Calculated properties

When a single Al atom on pristine α-Al2O3(0001) is calculated with r²SCAN+rVV10, the nearest-neighbor O distance at the saddle point of the minimum-barrier hop is 1.93 Å, the adatom height at the transition state of the easiest hop, relative to the clean surface's outermost atom is 1.36 Å, the Bader charge at the transition state for the most favourable hop is 1.03 e and the magnitude of the adatom's Hirshfeld spin moment at the transition state of the lowest-barrier hop is 0.06 Bohr magnetons.

We ran r²SCAN+rVV10 on a single Y adatom on TiN(111), with a full layer of O in the places of the next N (remark: an idealized termination) and found that its minimum adatom–O distance in the ground-state adsorption geometry is 2.07 Å, its height above the topmost atom of the clean surface at the most stable adsorption site is 1.41 Å, its Bader charge in the most favourable adsorption site is 2.08 e and its adatom local spin magnetic moment, magnitude, by Hirshfeld analysis at the energetically most favorable site is 0.00 Bohr magnetons.

We ran r²SCAN+rVV10 on an isolated Al adatom on clean m-ZrO2(-111) and found that its minimum adatom–O distance in the ground-state adsorption geometry is 1.89 Å, its height above the topmost atom of the clean surface at the most stable adsorption site is 0.80 Å, its Bader charge in the most favourable adsorption site is 0.94 e and its adatom local spin magnetic moment, magnitude, by Hirshfeld analysis at the energetically most favorable site is 0.41 Bohr magnetons.